DFT (LDA) gives PtMgSr3O6 in R-3c, #167 (remark: doubtful: the differences between the cells may be largely numerical noise or rounding) a directionally averaged hole effective mass (harmonic mean) of 1.669 m_0.
SCAN gives AlBi2ScO6 in R3, #146 ((0001) plane strained biaxially by +2%) (remark: doubtful) a directionally averaged hole effective mass (harmonic mean) of 2.619 m_0.
DFT-PBE predicts that Zn2SeTe in P3m1, #156 has a directionally averaged hole effective mass (harmonic mean) of 0.227 m_0.
PBE+D3 predicts that Ga3AlN4 in Pm (-3% biaxial strain in the (001) plane, other dimensions held) has a directionally averaged hole effective mass (harmonic mean) of 0.580 m_0, an elastic strain energy of 29.77 meV atom⁻¹ and a mean biaxial stress (tension positive) of -14.90 GPa.
DFT-PBE predicts that GaP in R-3m (at 12 GPa) has a directionally averaged hole effective mass (harmonic mean) of 0.253 m_0. In experiments on GaP (zincblende, F-43m) at ambient pressure, the hole mass is 0.5 m_e (300 K).
DFT-PBE gives K4OI2 in I4/mmm, #139 (remark: doubtful: the differences between the cells may be largely numerical noise or rounding) a directionally averaged hole effective mass (harmonic mean) of 1.732 m_0.
DFT-PBE predicts that SnZn2GeO6 in R3, #146 (remark: doubtful) has a directionally averaged hole effective mass (harmonic mean) of 2.460 m_0.
DFT (LDA) predicts that SiGe3O8 in Immm, #71 ((001) plane strained biaxially by -2%) has a directionally averaged hole effective mass (harmonic mean) of 1.235 m_0, an elastic strain energy of 19.57 meV atom⁻¹ and a mean biaxial stress (tension positive) of -17.70 GPa.
DFT-PBEsol predicts that a 2D slab of MoSe2 (+2.4% in-plane uniaxial strain perpendicular to the shortest lattice vector) has a directionally averaged hole effective mass (harmonic mean) of 0.622 m_0, an elastic strain energy of 5.905 meV atom⁻¹ and a σ2D (uniaxial, tensile positive) of 2.537 N/m.
DFT-PBE gives Zn4S3Se in P3m1, #156 ((0001) plane strained biaxially by +2%) a directionally averaged hole effective mass (harmonic mean) of 0.393 m_0, an elastic strain energy of 6.578 meV atom⁻¹ and a mean biaxial stress (tension positive) of 2.580 GPa.
DFT-r2SCAN gives Mg2TiO4 in P4122 (-4.5% biaxial strain in the (001) plane, other dimensions held) a directionally averaged hole effective mass (harmonic mean) of 1.803 m_0.
LDA (VWN) predicts that In2ClI in Amm2, #38 (+3.6% biaxial strain parallel to (001), zero out-of-plane strain) has a directionally averaged hole effective mass (harmonic mean) of 0.383 m_0.
GFN1-xTB (tight binding) gives 27R-SiC (+1% biaxial strain parallel to (0001), zero out-of-plane strain) a directionally averaged hole effective mass (harmonic mean) of 0.924 m_0. In experiments on unstrained SiC (6H, P63mc), the hole mass is 1 m_e (single overall value).
PW91 predicts that GaYN2 in P-3m1, #164 has a directionally averaged hole effective mass (harmonic mean) of 0.436 m_0.
r²SCAN+rVV10 predicts that cubic AlLaO3 ((001) plane strained biaxially by +2.4%) (remark: doubtful) has a directionally averaged hole effective mass (harmonic mean) of 0.913 m_0.
DFT-PBEsol predicts that InScN2 in C2/m, #12 ((001) plane strained biaxially by +3%) has a directionally averaged hole effective mass (harmonic mean) of 0.578 m_0, an elastic strain energy of 20.33 meV atom⁻¹ and a mean biaxial stress (tension positive) of 8.610 GPa.